| formula | symmetry | case | theory | remark | result |
|---|---|---|---|---|---|
| aluminum nitride | P63mc, hexagonal | ordered alloy with gallium at a site fraction x = 1/4 on the aluminum sublattice, wurtzite phase, neutral Al3GaN4 cell with P3m1 symmetry, Ga ordered in complete (0001) layers, under uniaxial tensile stress along [0001] | r2SCAN meta-GGA | - | dilatation at 1% applied strain in tension 0.6 %; dilatation at 2.5% applied strain in tension 1.6 %; dilatation at 5% applied strain in tension 3.4 %; dilatation at 7.5% applied strain in tension 5.4 %; dilatation at 10% applied strain in tension 7.4 %; dilatation at 12.5% applied strain in tension 9.6 % |
| metallic rhodium | Fm-3m, cubic | (111)[11-2] shear at a constant hydrostatic pressure of 4 GPa, other stress components relaxed, stress and strain relative to the hydrostatic state | r2SCAN meta-GGA | - | volumetric strain at a shear strain of 1.4% 0.0 %; volumetric strain at a shear strain of 3.5% 0.1 %; volumetric strain at a shear strain of 7% 0.2 %; volumetric strain at a shear strain of 10.5% 0.5 %; volumetric strain at a shear strain of 12.2% 0.7 %; volumetric strain at a shear strain of 14% 0.9 % |
| molybdenum disilicide | I4/mmm, tetragonal | C11b phase, hydrostatic tensile loading | r2SCAN meta-GGA | - | relative volume change at 12% mean linear strain 40.5 %; relative volume change at 14% mean linear strain 48.1 % |
| nickel monosilicide | Pnma, orthorhombic | MnP prototype, lattice parameters b < a < c, [010] compression with the remaining stresses relaxed to zero | r2SCAN meta-GGA | - | ΔV/V0 at a compressive strain of 0.8% -0.1 %; ΔV/V0 at a compressive strain of 2% -0.2 %; ΔV/V0 at a compressive strain of 3% -0.3 %; ΔV/V0 at a compressive strain of 4% -0.4 %; ΔV/V0 at a compressive strain of 4.5% -0.4 %; ΔV/V0 at a compressive strain of 5% -0.4 % |
| Si | Fd-3m | ordered alloy with As on 1 of 32 Si sites, neutral Si31As cell of symmetry I-43m, in shear on (111) along [11-2], other stresses relaxed | r2SCAN meta-GGA | - | volumetric strain at a shear strain of 42% -6.3 %; volumetric strain at a shear strain of 45.5% -7.6 % |
| molybdenum | Im-3m, cubic | under (110)[1-11] shear, all other stress components relaxed | r2SCAN meta-GGA | - | volumetric strain at a shear strain of 1.4% 0.0 %; volumetric strain at a shear strain of 3.5% 0.1 %; volumetric strain at a shear strain of 7% 0.2 %; volumetric strain at a shear strain of 10.5% 0.5 %; volumetric strain at a shear strain of 14% 0.8 %; volumetric strain at a shear strain of 17.5% 1.2 % |
| aluminum | Fm-3m, cubic | shear plane (111), shear direction [11-2], isotropic tension held at 2 GPa, remaining stresses relaxed, with the hydrostatically expanded crystal as the stress and strain reference | r2SCAN meta-GGA | - | volumetric strain at a shear strain of 1.4% 0.0 %; volumetric strain at a shear strain of 3.5% 0.1 %; volumetric strain at a shear strain of 7% 0.4 %; volumetric strain at a shear strain of 10.5% 0.8 %; volumetric strain at a shear strain of 14% 1.2 % |
| indium(III) phosphide | F-43m, cubic | tensile axis ∥ [110], all other σij = 0 | r2SCAN meta-GGA | - | dilatation at 26.2% applied strain in tension 2.2 %; dilatation at 27.5% applied strain in tension 0.6 % |
| silicon nitride | P63/m, hexagonal | beta-Si3N4 lattice, stretched by the same strain along two orthogonal axes in (0001), thickness free to change | r2SCAN meta-GGA | - | volumetric strain under a biaxial strain of 0.8% 1.3 %; volumetric strain under a biaxial strain of 2% 3.3 %; volumetric strain under a biaxial strain of 4% 6.8 %; volumetric strain under a biaxial strain of 6% 10.5 %; volumetric strain under a biaxial strain of 8% 14.4 %; volumetric strain under a biaxial strain of 10% 18.4 % |
| tantalum metal | Im-3m, cubic | under (112)[11-1] shear, all other stress components relaxed | r2SCAN meta-GGA | - | volumetric strain at a shear strain of 1.4% 0.0 %; volumetric strain at a shear strain of 3.5% 0.0 %; volumetric strain at a shear strain of 7% 0.1 %; volumetric strain at a shear strain of 8.8% 0.2 %; volumetric strain at a shear strain of 9.6% 0.3 %; volumetric strain at a shear strain of 10.5% 0.3 % |
| copper | Fm-3m, cubic | under (111)[-1-12] shear, all other stress components relaxed | r2SCAN meta-GGA | - | volumetric strain at a shear strain of 1.4% 0.0 %; volumetric strain at a shear strain of 3.5% 0.0 %; volumetric strain at a shear strain of 7% 0.2 %; volumetric strain at a shear strain of 10.5% 0.4 % |
| lanthanum(III) oxide | P-3m1, trigonal | A-type structure, in shear on (11-20) along [0001], other stresses relaxed | r2SCAN meta-GGA | the indices depend on the axes' setting, which may be turned 180° about c from the usual one | volumetric strain at a shear strain of 38.5% 8.7 % |
| strontium titanium oxide | Pm-3m, cubic | cubic perovskite structure, in tension along [100], other stresses relaxed | r2SCAN meta-GGA | in r2SCAN the structure is unstable, or nearly so, even before it's strained | dilatation at 30% applied strain in tension 19.8 % |
| germanium | Fd-3m, cubic | stretched along [100] with all other stress components relaxed to a constant 2 GPa hydrostatic tension, stress and strain in excess of their hydrostatic values | r2SCAN meta-GGA | - | dilatation at 30% applied strain in tension 19.8 %; dilatation at 32.5% applied strain in tension 19.5 % |
| hafnium dioxide | P21/c, monoclinic | baddeleyite structure, a < b < c, β = 100°, (011)[-100] shear, all other stress components relaxed | r2SCAN meta-GGA | - | volumetric strain at a shear strain of 1.4% 0.2 %; volumetric strain at a shear strain of 3.5% 0.4 %; volumetric strain at a shear strain of 7% 0.7 %; volumetric strain at a shear strain of 10.5% 0.9 %; volumetric strain at a shear strain of 14% 1.2 %; volumetric strain at a shear strain of 15.8% 1.3 % |
| carbon | Fd-3m, cubic | under (110)[001] shear, all other stress components relaxed | r2SCAN meta-GGA | - | volumetric strain at a shear strain of 1.4% 0.0 %; volumetric strain at a shear strain of 3.5% 0.1 %; volumetric strain at a shear strain of 7% 0.5 %; volumetric strain at a shear strain of 10.5% 1.0 %; volumetric strain at a shear strain of 14% 1.9 %; volumetric strain at a shear strain of 17.5% 3.4 % |